rev-vdW-DF2 run on ReMoS4 (#187), at 1 GPa finished: atomic volume = 17 Å3/atom